First-principles data

hydroxylated monoclinic HfO2(-111), with 2.3 terminal OH, 2.3 bridging OH and 2.3 H2O per nm², reaction O-H* + Zr(NMe2)4 → O-Zr(NMe2)3* + HNMe2 (first ligand exchange), 1.31 nm² cell
functional: r2SCAN+rVV10
remark: not checked against measurements; includes a rearrangement after desorption; other bonds change too
desorption energy E_des (gaseous product): -0.12 eV